{"formula": "CaAu5", "sg": "F-43m", "xc": "PBEsol", "volume [Å³/atom]": 19.4}
{"formula": "GeSi9", "sg": "Imm2", "xc": "PBEsol", "volume [Å³/atom]": 20.3}